DFT results

hexagonal GeOsZr in P-62m, No. 189; optB86b-vdW; density of states within about 0.2 eV of the Fermi energy: 0.456 states/eV per atom
cubic Fe2Rh in Fd-3m, No. 227; HISS; density of states within about 0.2 eV of the Fermi energy: 0.288 states/eV per atom; spin polarization ratio near the Fermi energy: -29.15 %; maximum atom-resolved spin moment: 3.214 μB
Pt3TeSe5 in R3; r2SCAN+rVV10; density of states within about 0.2 eV of the Fermi energy: 0.212 states/eV per atom
orthorhombic AuC2Y in Amm2, No. 38; HISS; density of states within about 0.2 eV of the Fermi energy: 0.162 states/eV per atom; average band velocity magnitude at E_F: 6.700 10⁵ m/s
FeB-type titanium monosilicide in Pnma, No. 62, +0.5% biaxial strain parallel to (001); LDA; density of states within about 0.2 eV of the Fermi energy: 0.317 states/eV per atom
Zr3PdZn2 in P4/mmm; OFR2; density of states within about 0.2 eV of the Fermi energy: 0.799 states/eV per atom
Sc3RuAg2 in P4/mmm, +2% uniaxial strain along [001]; WC; density of states within about 0.2 eV of the Fermi energy: 0.746 states/eV per atom
rhombohedral HfN2Sc in R-3m, No. 166; LAK; density of states within about 0.2 eV of the Fermi energy: 0.218 states/eV per atom; average band velocity magnitude at E_F: 8.908 10⁵ m/s
monoclinic Co3FePt2 in P2/m, No. 10; HSE06; density of states within about 0.2 eV of the Fermi energy: 0.222 states/eV per atom; spin polarization ratio near the Fermi energy: -26.48 %; maximum atom-resolved spin moment: 3.392 μB
SrAg2Al3 in P6/mmm, on the lattice of SrPd2Al3; SG4; density of states within about 0.2 eV of the Fermi energy: 0.285 states/eV per atom
orthorhombic AlGaNbTi in Pmmm, No. 47, +2% (100) biaxial strain, out-of-plane dimension fixed; HSE06 (remark: doubtful: the k-mesh, or the interpolation on it, may be too coarse); density of states within about 0.2 eV of the Fermi energy: 0.427 states/eV per atom
tetragonal CuO4Sr2Zn in P4/mmm, No. 123; r2SCAN+D4; density of states within about 0.2 eV of the Fermi energy: 0.084 states/eV per atom
Ta3Pt in Pm-3n; HSE06; density of states within about 0.2 eV of the Fermi energy: 0.883 states/eV per atom; G_H: 116.4 GPa; modulus of elasticity (Hill average): 301.3 GPa; C11: 480.8 GPa; C12: 126.4 GPa; C44: 87.30 GPa
tetragonal CuGeTi in P4/nmm, No. 129; r2SCAN+SOC; density of states within about 0.2 eV of the Fermi energy: 0.452 states/eV per atom
hexagonal GeRu6Si2 in P-62m, No. 189; HISS; density of states within about 0.2 eV of the Fermi energy: 0.190 states/eV per atom
trigonal CGe5Si2 in P3m1, No. 156, +1.5% [11-20] uniaxial strain, lateral dimensions fixed; SCAN; density of states within about 0.2 eV of the Fermi energy: 0.065 states/eV per atom
monoclinic ordered AlP0.5Sb0.5 in C2/m, No. 12, in the Ga2PSb lattice; PBEsol; density of states within about 0.2 eV of the Fermi energy: 0.371 states/eV per atom; average band velocity magnitude at E_F: 8.804 10⁵ m/s
hafnium indium carbide MAX phase, under 16 GPa pressure; PBEsol; density of states within about 0.2 eV of the Fermi energy: 0.242 states/eV per atom
monoclinic Nb2PdSe6 in C2/m, No. 12; optB88-vdW; density of states within about 0.2 eV of the Fermi energy: 0.185 states/eV per atom
orthorhombic O2Ti3VZr2 in Imm2, No. 44; PBEsol; density of states within about 0.2 eV of the Fermi energy: 0.663 states/eV per atom
orthorhombic ordered Mo0.375W0.625 in Cmmm, No. 65, in the Ta3W5 lattice; SCAN; density of states within about 0.2 eV of the Fermi energy: 0.413 states/eV per atom
hexagonal Ag3Ga2Sr in P6/mmm, No. 191; HSE06; density of states within about 0.2 eV of the Fermi energy: 0.366 states/eV per atom
tetragonal AgCuGeTe4Zn in I-4, No. 82, +1.5% (001) biaxial strain, out-of-plane dimension fixed; PBEsol; density of states within about 0.2 eV of the Fermi energy: 0.137 states/eV per atom; energy difference ΔE with respect to the unstrained lattice: 4.292 meV/atom; average in-plane normal stress (+ tensile, − compressive): 1.563 GPa
trigonal C3NbTiW in P3m1, No. 156, in the NbWSiC3 lattice; r2SCAN; density of states within about 0.2 eV of the Fermi energy: 0.392 states/eV per atom
Mg4La2AlInO2 in I4/mmm; r2SCAN; density of states within about 0.2 eV of the Fermi energy: 0.206 states/eV per atom
cubic TiW3 in Pm-3n, No. 223; MS2; density of states within about 0.2 eV of the Fermi energy: 1.035 states/eV per atom
orthorhombic GeInLu2 in Amm2, No. 38; PBEsol; density of states within about 0.2 eV of the Fermi energy: 0.571 states/eV per atom; average band velocity magnitude at E_F: 4.300 10⁵ m/s; G_H: 45.69 GPa; modulus of elasticity (Hill average): 115.0 GPa; unscreened plasma energy averaged over polarisation directions: 3.724 eV; direction-averaged resistivity scaling figure of merit (ρ_0λ): 16.86 10⁻¹⁶ Ω m²
beta-tungsten monoboride in Cmcm, No. 63; HSE06; density of states within about 0.2 eV of the Fermi energy: 0.322 states/eV per atom; average band velocity magnitude at E_F: 7.680 10⁵ m/s
tetragonal Al4LaW2 in I4/mmm, No. 139; HSE06; density of states within about 0.2 eV of the Fermi energy: 0.420 states/eV per atom; G_H: 87.46 GPa; modulus of elasticity (Hill average): 218.2 GPa; C11: 258.4 GPa; C12: 102.4 GPa; C13: 57.97 GPa
orthorhombic Si2Ta3Ti in Fmm2, No. 42; LDA; density of states within about 0.2 eV of the Fermi energy: 0.629 states/eV per atom
hexagonal Al3CdGe2Y3 in P-62m, No. 189; optB88-vdW; density of states within about 0.2 eV of the Fermi energy: 0.394 states/eV per atom
W2IrPt in Cmmm; rSCAN; density of states within about 0.2 eV of the Fermi energy: 0.557 states/eV per atom